First-principles data

Within PET-MAD-S 1.6 (machine-learned potential), Ti3Mo3Ge2Si (space group P-62m) (+2% axial strain along [0001] at fixed cross-section) (remark: without LO-TO splitting) is found to have a highest-frequency Γ mode without LO–TO splitting of 424 cm⁻¹.